Simulation summary

monoclinic HfO$_{2}$ (P2$_{1}$/c, monoclinic), tin on the hafnium site adjacent to tin on the hafnium site (Sn$_{\mathrm{Hf}}$–Sn$_{\mathrm{Hf}}$), charge +1, spin 1/2, about C1 symmetry, nucleus: Sn with 6 O at 2.03 to 2.20 Å, part of the defect, 3.88 Å from the atom with the most spin
functional: r2SCAN on HSE06 geometries
site spin magnetisation (Voronoi-cell integration): -0.001 electrons